Computed values

compound	system	method	remark	adsorption energy before reaction, E(adsorbed) − E(separated) [eV]	energy of reaction between isolated reactants and isolated products [eV]	pre-desorption reaction energy, from separated reactants to adsorbed products [eV]	E_des of the gaseous product [eV]
H/Si(001)-(2×1)	reaction GeH4(g) + H* → GeH3* + H2(g) (exchange with a surface group; the molecule's Ge atom gives one of its own H atoms to the leaving group, and takes the surface's) at a surface Si atom, slab model with a 2.36 nm² lateral cell	rev-vdW-DF2//r2SCAN+rVV10	not checked against measurements	-0.19	-0.34	-0.38	0.04